Simulation summary

Mo₄W [C2/m] by DFT-r2SCAN => magnetic moment 0.00 μB/atom
CuAg₂AsO₄ [P1], Liᵢ center by a hydrogen-like model (on r2SCAN's band mass) (remark: a hydrogen-like estimate) => donor energy level below the bottom of the conduction band 0.11 eV, depth of the defect's deepest level from the nearer band edge 0.11 eV
SnAlFe₆(112) [P4/mmm] by DFT-r2SCAN (remark: perhaps lowered by a distortion) => specific surface energy 1.66 J/m2
P-gold(I) bromide(001) by band alignment in G0W0 (on r2SCAN's bands) => E_vac − E_VBM (G0W0, lowest-energy surface) 6.45 eV, electron affinity from one-shot GW 3.64 eV